Computed values

Q: What does r2SCAN+rVV10 give for the NH adsorption complex on clean Mo(110) (not dissociated, surface concentration 0.89E14 cm-2)?
A: The net QTAIM charge of the adsorbate is -0.98 e, the adsorbate-induced work-function shift, Δφ is -0.24 eV and the adsorbate spin magnetic moment from Hirshfeld partitioning (absolute value) is 0.00 μB.

Q: What does transition-state theory on ωB97M-V//r2SCAN+rVV10 give for RuO4 adsorbed on a full inhibitor layer of butylphosphonic acid (bound by BuPO3H2 + OH* → PC4H10O3* + H2O; 0.7 per nm²) on amorphous SiO2 with a methylated surface, used as a model of SiOCH, having 2.8 Si-CH3 and 1.4 OH per square nanometer (1.45 nm² slab cell, gas phase at 10 Pa) (remark: not checked against measurements; one patch of a glass that a learned potential made; the slab may have a lower form; with estimated vibrations)?
A: The lg θ_eq for molecular adsorption at 250 °C, with no reactions considered is -8.4.

Task: estimate the r2SCAN-D4//PBE0-D3(BJ) result for the gas-phase reaction Mo(MeCp)(CO)2(NO) → Mo(CO)2(NO) + MeCp (remark: not checked against measurements).
Answer: BDE_298 463.8 kJ/mol

Task: estimate the r2SCAN with a full core hole result for an O atom (neighbours Ga at 1.88 Å (which has 4 O), Ga at 1.95 Å (5 O), Zn at 2.03 Å (4 O), In at 2.14 Å (5 O)) in InGaZnO4 (amorphous) (pristine, quenched model 8, 1 eV broadening, energies calibrated against the measured ZnO peak) (remark: such values missed their lab check; a learned potential made the glass).
Answer: O K-edge absorption onset at a cross section of 0.25 Mb 533.11 eV, normalized first moment of the O K-edge XAS spectrum over 528–548 eV 538.83 eV, position of the 1st of 2 absorption peaks at the O K edge 535.7 eV and energy position of oxygen K-edge XANES peak 2 of 2 541.8 eV

Q: What does B2GP-PLYP-D3(BJ)//ωB97X-D3(BJ) give for the gas-phase dissociation Mo(tBu)F5 → Mo(tBu)F4 + F (remark: not checked against measurements)?
A: The 0 K bond dissociation energy is 3.33 eV.

Task: estimate the r2SCAN on HSE06 geometries result for a complex of an interstitial O atom and a substitutional N atom in c-silicon (charge 0, spin 1/2, about C1 symmetry, nucleus: Si with 3 Si at 2.32 to 2.33 Å, with the most spin).
Answer: local spin population from Voronoi analysis 0.560 electrons

Task: estimate the DD-r2SCAN result for Cd on Hf's site in monoclinic HfO2 (P21/c) (net spin 2 μB at charge +2 and 1 μB at charge +1) (remark: the same atoms are lower as another defect; the host also self-traps holes; from an extrapolated curve; such barriers missed their lab check, and real ones can be far lower).
Answer: classical barrier to hole trapping by the defect in charge state +1, from configuration-coordinate curves 0.04 eV and Marcus barrier for hole capture in charge state +1 0.04 eV

Q: What does optB88-vdW//rev-vdW-DF2 give for Ru(acac)3* → Ru(acac)2* + acac* on Ru(10-15) (acac: acetylacetonate) (remark: this method puts whole depositions too far uphill)?
A: The reaction energy E_rxn, non-interacting separate adsorbates is -1.44 eV.

Task: estimate the optB88-vdW//r2SCAN+rVV10 result for the reaction MoO2Cl2 → MoOCl2* + O* at a full inhibitor layer of butanal (bound by butanal → C4H7O* + ½ H2; 4.0 per nm²) on W(110) (clean surface) (surface cell area 1.48 nm²) (remark: not checked against measurements; the inhibitors move aside, over an unknown barrier).
Answer: E_TS relative to the separated reactants -1.54 eV, TS energy on the inhibited surface relative to that on the uninhibited surface, each at its best site 2.75 eV and E(adsorbed products) − E(separated reactants) -1.94 eV

Task: estimate the r2SCAN ΔSCF on r2SCAN+rVV10 geometries result for a surface Ni atom (bonded to 4 Si, and to Cl and W of the adsorbate; 0.3 Å above the adsorbate-free surface's top heavy atom) beside intact adsorbed WOCl4 on bare NiSi(010), in the setting Pnma, whose b is the shortest axis (coverage 0.89 per nm²) (remark: its lab check passed, but had no case like this; the thin slab distorts; the surface is metastable, as it has a lower form; its calibration, in a metal, may not carry over; at best metastable, as a reacted form is lower).
Answer: nickel 2p3/2 electron binding energy below the Fermi level after calibration against a single experimental peak 853.02 eV